Computed values

- Cl diffusion along the Σ5 (001) twist grain boundary in fcc Rh: r2SCAN meta-GGA (remark: this method missed its lab check; may depend on the cell's width) change in diffusion activation energy from bulk to boundary (direction of lowest activation energy) -0.92 eV, Ea,gb(min) − Ea,bulk + ΔE_seg -2.44 eV
- Ti diffusion along the Σ5 (310)[001] symmetric tilt grain boundary in fcc Al: RPBE (remark: the same calculation in r2SCAN missed its lab check; may depend on the cell's width) change in diffusion activation energy from bulk to boundary (direction of lowest activation energy) -0.76 eV, Ea,gb(min) − Ea,bulk + ΔE_seg -0.82 eV
- Ti diffusion along the Σ5 (210)[001] symmetric tilt grain boundary in bcc W: RPBE (remark: the same calculation in r2SCAN missed its lab check; may depend on the cell's width) change in diffusion activation energy from bulk to boundary (direction of lowest activation energy) -2.02 eV, Ea,gb(min) − Ea,bulk + ΔE_seg -2.08 eV
- Si self-diffusion along the Σ9 (114)[1-10] symmetric tilt grain boundary in diamond-cubic Si, charge state 0: DFT (PBEsol) (remark: not checked against measurements; a filled level lies in the conduction band, so the defect's own charge may not be the cell's; not relaxed in its magnetic state) change in diffusion activation energy from bulk to boundary (direction of lowest activation energy) -1.46 eV